Calculated properties

LDA predicts that CuAu-ordered InGaP2 in P-4m2 (remark: doubtful: it includes the strain energy of another functional's geometry) has an E_mix (ref. InP and GaP, both F-43m) of 24.21 meV atom⁻¹.